DFT results

short-circuited TaN(111)/wz-GaN(0001)/TaN(111) heterostructure with each electrode terminated by its Ta plane, 8 cation planes thick, rock-salt TaN strained to fit the film, single domain
functional: r2SCAN+rVV10
remark: the same calculation in HSE06 missed its lab check; an interface reacted; a band edge is near the Fermi level in r2SCAN+rVV10, so carriers may spill into the film; in GaN, electron barriers came out too high and hole barriers too low
electron barrier (interface that the polarization points away from): 0.54 eV
electron barrier (interface that the polarization points toward): 0.11 eV
hole barrier (interface that the polarization points away from): 1.80 eV
hole barrier (interface that the polarization points toward): 2.23 eV

Al2O3 on Al0.25Ga0.75N(0001), O atom (bonded to 3 Al at 1.80 to 1.89 Å; 2.6 Å from the defect's centre; 1.2 Å into the amorphous Al2O3 from the interface at the N face (000-1) of Al0.25Ga0.75N) at an O vacancy (charge +2; 2.9 Å into the amorphous Al2O3 from the interface at the N face (000-1) of Al0.25Ga0.75N) in a stack
functional: r2SCAN ΔSCF on HSE06 geometries
remark: atoms' shifts narrowly missed their lab check; one small model of the interface; the glass has partly ordered; includes a wider rearrangement of the stack; atoms move off their sites
core-level O 1s binding-energy shift (relative to the mean line inside the amorphous Al2O3 without the defect): 1.60 eV

gas-phase dissociation TiCpMe → TiMe + Cp
functional: PBE0-D3(BJ)//ωB97X-D3(BJ)
remark: not checked against measurements
bond dissociation energy at 0 K: 4.21 eV

BuNH2 adsorbed on 4H-SiC(0001), with one OH on each top Si atom, coverage 1.02 per nm², intact
functional: RPBE-D3//r2SCAN+rVV10
remark: not checked against measurements; an idealized termination
adsorption energy (negative if bound): -0.64 eV

porous low-k organosilicate glass (SiCOH) with two methyl groups per three Si atoms (simulated as Si27C18O45H54), one Xe atom, at one cell's lowest site, centred 3.01 Å from the nearest atom of the undisturbed glass, closest contact Xe to H 3.25 Å, at rest
functional: r2SCAN+rVV10
remark: the glass is a bond-switching model
Bader charge of Xe: 0.02 e
largest displacement of an atom of the glass: 0.32 Å
strain energy of the glass: 0.01 eV

acetic acid adsorbed on fluorinated monoclinic HfO2(001), with 7.6 bridging F per nm², coverage 0.95 per nm², intact
functional: RPA+rSE@PBEsol//r2SCAN+rVV10
remark: not checked against measurements; one of several forms of this termination; the surface is metastable, as it has a lower form
adsorption energy (negative if bound): -1.64 eV

AlI adsorbed on the Mo(110) surface
functional: rev-vdW-DF2
remark: this method missed its lab check
adsorption energy (negative if bound): -3.20 eV
formation energy (against Al(s), HI(g) and H2(g)): -2.71 eV

a-InGaZnO4 model prepared by cooling at 270 K/ps, hydroxyl's O at interstitial H (charge -1; with two electrons trapped on metals)
functional: HSE06 ΔSCF on r2SCAN geometries
remark: a learned potential made the glass; without the cell's charged background, about 0.2 eV higher per unit of positive charge; some sites may ionize in a larger cell; some sites aren't minima in HSE06; most sites include a lasting rearrangement of the glass; most sites are probably less stable than at charge +1
core-level O 1s binding-energy shift (relative to its element's mean in the defect-free film, mean over 32 sites): 1.15 eV
core-level O 1s binding-energy shift (relative to its element's mean in the defect-free film, lowest of 32 sites): -0.04 eV
core-level O 1s binding-energy shift (relative to its element's mean in the defect-free film, highest of 32 sites): 2.14 eV
core-level O 1s binding-energy shift (relative to its element's mean in the defect-free film, mean over the 3 sites where it's bonded to 2 Ga and 1 Zn): 1.88 eV
core-level O 1s binding-energy shift (relative to its element's mean in the defect-free film, mean over the 4 sites where it's bonded to 2 In): 0.29 eV
core-level O 1s binding-energy shift (relative to its element's mean in the defect-free film, mean over the 5 sites where it's bonded to 2 In and 1 Zn): 0.94 eV

SiI2CH2CHCH2 adsorbed on Co/Si-terminated CoSi(100)
functional: RPBE//rev-vdW-DF2
remark: the same calculation in rev-vdW-DF2 missed its lab check; a pose with a barely broken bond is lower; some starts fell apart, so it may be short-lived
formation energy (against CH4(g), SiH4(g), HI(g) and H2(g)): 0.65 eV

amorphous In-Ga-Zn oxide (In:Ga:Zn = 3:2:1), O atom (bonded to 2 In and 2 Ga; 3.61 Å from the defect) at interstitial H (charge +1; as a hydroxyl; nearest metals Zn at 2.4 Å, Ga at 2.5 Å, In at 2.6 Å, In at 2.9 Å and Ga at 3.0 Å)
functional: LAK on r2SCAN geometries
remark: such values missed their lab check; a learned potential made the glass
quadrupole coupling C_Q of ¹⁷O: -2.53 MHz

bare W(110), reaction OctSH → C8H17S* + H* (by S-H scission; OctSH = 1-octanethiol), 1.48 nm² cell, gas at 10 Pa
functional: transition-state theory on optB88-vdW//r2SCAN+rVV10
remark: r2SCAN+rVV10 missed its lab check on sticking probabilities; crowded by its periodic images
Arrhenius activation energy of the reaction from the adsorbed state (250 °C): 0.24 eV
log10 of the rate constant of the reaction from the adsorbed state in s⁻¹ (250 °C): 10.3
log10 of the reverse rate constant in s⁻¹ (250 °C): -3.8
log10 of the reaction probability per collision (250 °C): 0.0

amorphous In-Zn-O with In:Zn = 1:2, In atom (bonded to 5 O at 2.06 to 2.30 Å), defect-free, quenched sample 2
functional: DFT-r2SCAN
remark: such values missed their lab check, which had only other elements; a learned potential made the glass
quadrupole coupling C_Q of ¹¹⁵In: -164 MHz
field-gradient asymmetry η: 0.61

bare Ru(0001) slab, reaction Hf(NMe2)4 → C8H23HfN4* + H* (by C-H scission; Hf(NMe2)4 = tetrakis(dimethylamido)hafnium) at a full inhibitor layer of ethanethiol (bound by EtSH → C2H5S* + ½ H2; 6.3 per nm²), 1.57 nm² cell, gas at 10 Pa
functional: transition-state theory on optB88-vdW//r2SCAN+rVV10
remark: not checked against measurements; a product has no bond to the surface, and might desorb; with estimated vibrations
log10 of the reverse rate constant in s⁻¹ (250 °C): -0.6

C substituting for Si at the (101) twin boundary in MnP-type NiSi, one solute atom per 1.01 nm²
functional: DFT-r2SCAN
remark: not checked against measurements; the fracture surfaces are metastable
Rice-Wang change in the work of separation per solute atom (negative if embrittling) (solute left where the cleavage finds it): -0.49 eV
change in the work of separation per area (solute left where the cleavage finds it): -0.08 J/m²
free-surface segregation energy from a substitutional site in bulk NiSi (negative if bound) (solute left where the cleavage finds it): -0.95 eV

β-Si3N4 (P63/m), interstitial Si, net spin 0 μB at charge +2 and 1 μB at charge +1
functional: DFT-r2SCAN
mass-weighted displacement ΔQ between the charge states (+2/+1): 2.34 amu^½ Å
largest displacement of an atom between the charge states (+2/+1): 0.36 Å

amorphous phase of In-Ga-Zn-O with 2:1:2 cation stoichiometry, O atom (bonded to 1 In, 1 Ga and 1 Zn at 1.86 to 2.18 Å), defect-free, quenched sample 4
functional: DFT-r2SCAN
remark: such values missed their lab check; a learned potential made the glass
quadrupole coupling C_Q of ¹⁷O: 4.63 MHz
field-gradient asymmetry η: 0.62

CH2-bridged OSG (SiCOH) with CH2 at 25% of the bridging sites (modeled as Si32C16O48H32), one CO2 molecule, at one cell's bottleneck, in a ring of 8 Si, 2 C and 6 O atoms, centred 2.06 Å from the nearest atom of the undisturbed glass, closest contact C to H 2.25 Å
functional: r2SCAN+rVV10
remark: the glass is a bond-switching model
length of the hop over the barrier: 3.9 Å
largest net move of an atom of the glass in the hop over the barrier: 0.4 Å
barrier of that single hop from its shallower side (at coarser settings): 0.21 eV
barrier of that single hop from its deeper side (at coarser settings): 0.88 eV

gaseous CClBrI2, name: bromochlorodiiodomethane
functional: binary-encounter-Bethe (BEB) theory on Hartree-Fock orbitals with an ωB97M-V threshold
remark: not checked against measurements
peak total electron-impact ionization cross section: 18.5 Å²
electron energy at the peak of the ionization cross section: 61 eV

unmodified copper (100), ordered monolayer of the carboxylic acid C12H24O2 (R-COOH → RCOO* + ½ H2, R = undecyl), 4.51 molecules per nm², 2 per cell
functional: BEEF-vdW on rev-vdW-DF2 geometries
remark: this kind of calculation missed its lab check; such changes were mostly too negative
change in work function on coating: -0.57 eV

SiO2/Si(111) interface, O atom (bonded to 2 Si at 1.63 to 1.65 Å with an angle of 141°; 4.1 Å from the defect's centre; 0.8 Å into the amorphous SiO2 from the interface) at a Si dangling bond (backed by three Si, a centre of the Pb family) (charge +1; 1.3 Å into the Si from the interface) in a stack
functional: HSE06 ΔSCF
remark: atoms' shifts narrowly missed their lab check; one small model of the interface
core-level O 1s binding-energy shift (relative to the mean line inside the amorphous SiO2 without the defect): -0.67 eV

H-terminated Ge(111) (one H per surface Ge atom), etch step (*Ge)3Ge(OH) + HF(g) → (*Ge)2GeF(OH) + *GeH (HF breaking the Ge-Ge back bond), 1.25 nm² cell
functional: r2SCAN+rVV10
remark: this method missed its lab check on barriers; a structure isn't fully relaxed
transition-state energy (relative to the separated reactants): 1.55 eV

Na–Ge pair (neutral atoms, isolated), lowest electronic state found, classical scattering by the repulsive part of the potential, by centre-of-mass energy
functional: scalar-relativistic r2SCAN
remark: not checked against measurements
momentum-transfer cross section (at 100 eV): 2.86 Å²
momentum-transfer cross section (at 300 eV): 1.70 Å²
momentum-transfer cross section (at 1000 eV): 0.817 Å²
momentum-transfer cross section (at 3000 eV): 0.372 Å²

Cl_O in amorphous In-Ga-Zn-O (In:Ga:Zn = 3:1:1), at an O site originally bonded to Zn at 1.96 Å, Zn at 2.06 Å, In at 2.08 Å, Zn at 2.14 Å, Fermi level at the conduction band minimum, against ½Cl2 and ½O2
functional: DFT-r2SCAN
remark: a learned potential made the glass; not checked against measurements; one site in one model; the ion has left its site, so it's more like an interstitial near a neutral vacancy; in a larger cell the conduction band may take its electrons
formation energy (charge -1): 2.84 eV

gas-phase reaction AlCpCl2 → AlCpCl + Cl
functional: a collision-limit estimate on r2SCAN-D4//PBE0-D3(BJ) with Lindemann falloff
remark: not checked against measurements
log10 of an upper bound on the rate constant in s⁻¹ (300 °C, in 100 Pa of N2): -25.6

substitutional Ru at the Zr site 4.3 Å below the Si-terminated ZrSi2(021) surface, axes c < a < b
functional: r2SCAN+rVV10 on rescaled rev-vdW-DF2 geometries
remark: the same calculation in rev-vdW-DF2 missed its lab check on pure metals
substitution energy (Ru taken from solid Ru, Zr returned to solid Zr): 2.94 eV
segregation energy (from the like site 4.6 Å deep, negative if this site is favored): 0.08 eV

gas-phase ligand-exchange reaction AlF3 + Al(C2H5)3 → Al(C2H5)F2 + Al(C2H5)2F
functional: CCSD(T)//ωB97X-D3(BJ)
remark: not checked against measurements
reaction enthalpy at 298 K: -31.3 kJ/mol

C-type Y2O3, Sn on the Y site (Sn_{Y}), in its lowest form at each charge
functional: DFT-HSE06
remark: not checked against measurements
change in formation energy at a hydrostatic volume change of -1.5% (charge -1, Fermi level at the valence band top): 108 meV
change in formation energy at a hydrostatic volume change of +1.5% (charge -1, Fermi level at the valence band top): -112 meV
change in formation energy at -2% biaxial strain in the (001) plane in the most favourable orientation (charge -1, Fermi level at the valence band top): 93 meV
change in formation energy at +2% biaxial strain in the (001) plane in the most favourable orientation (charge -1, Fermi level at the valence band top): -238 meV
change in formation energy at -1% strain under uniaxial stress along [110] in the most favourable orientation (charge -1, Fermi level at the valence band top): 19 meV
change in formation energy at +1% strain under uniaxial stress along [110] in the most favourable orientation (charge -1, Fermi level at the valence band top): -45 meV

bare NiAl(110), C atom (bonded to H, C and S, and to Al of the surface; one of 2 alike) of intact adsorbed thiophene, coverage 1.08 per nm²
functional: r2SCAN ΔSCF on r2SCAN+rVV10 geometries
remark: its lab check passed, but had no case like this
core-level C 1s binding energy (from the Fermi level, calibrated to one measured line): 283.86 eV

Σ43 (335)[1-10] symmetric tilt grain boundary in rock-salt MgO
functional: DFT-PBEsol
remark: not checked against measurements
grain boundary energy: 2.348 J/m²

gas-phase reaction GaFCl2⁻ → GaCl2⁻ + F
functional: ωB97M-V//ωB97X-D3(BJ)
remark: not checked against measurements
dissociation energy at 0 K: 3.92 eV

lanthanum-doped Hf0.5Zr0.5O2 in the polar Pca2_1 phase, La on 18.8% of cation sites with compensating V_O on 4.69% of O sites, stress-free, one quasi-random Hf13Zr13La6O61 cell, single domain, axis 1 the long one and 3 along the polarization as counted from fluorite
functional: r2SCAN+rVV10
remark: not checked against measurements; the polar phase is strongly distorted
piezoelectric constant e31: -0.79 C/m²
piezoelectric constant e32: -0.20 C/m²
piezoelectric constant e15: 0.23 C/m²
piezoelectric constant e24: 0.72 C/m²

zinc-blende InP (F-43m), interstitial H (H_{i}), in its lowest form at each charge
functional: DFT-HSE06
relaxation volume (charge -1, Fermi level at the valence band top): 1.0 Å³
relaxation volume (charge -1, Fermi level at the conduction band bottom): -13.2 Å³
slope of the formation energy with tensile biaxial strain in the (001) plane (charge -1, Fermi level at the valence band top): -4 meV/%
slope of the formation energy with tensile strain under uniaxial stress along [110] (charge -1, Fermi level at the valence band top, minimum over orientations): -8 meV/%
slope of the formation energy with tensile strain under uniaxial stress along [110] (charge -1, Fermi level at the valence band top, maximum over orientations): 4 meV/%